Simulation summary

formula; symmetry; functional; remark; result
VMo; Cmmm; optB86b-vdW; -; DOS within ~0.4 eV of EF 0.928 states/eV per atom
LuNbO4; Cmc21, orthorhombic; PBEsol; without LO-TO splitting; top zone-centre optical mode 886 cm^-1
CdZn7S4Se4; P3m1; PBEsol; -; "hole conductivity effective mass (directional harmonic mean) 0.402 m₀; G_VRH 28.35 GPa; E_VRH 74.71 GPa; elastic stiffness constant C11 107.1 GPa; elastic stiffness constant C12 51.24 GPa"
CsCdBiBr6; P312, trigonal; SevenNet-0 (machine-learned potential); -; lowest optical phonon frequency at Γ (imaginary shown as negative) 27.17 cm^-1
ordered Hg0.4Zn0.6S0.4Te0.6; Imm2, orthorhombic; r2SCAN+D3(BJ)-ATM; -; hole conductivity effective mass (directional harmonic mean) 0.135 m₀
TiCuZn; P63/mmc, hexagonal; r2SCAN; -; "density ρ 7.047 g/cc; average distance from each atom to its closest neighbor 2.523 Å; lattice constant a 4.289 Å; c-axis length 5.231 Å; avg. NN distance at the Cu site (14 neighbors) 2.876 Å"
TaNb2Co6Cu3; Immm, orthorhombic; HSE06; -; volume per atom 12 A^3/atom
TaNi6Ga; P-6m2, hexagonal; PET-OMat-S (machine-learned potential); -; bulk elastic modulus 200 GPa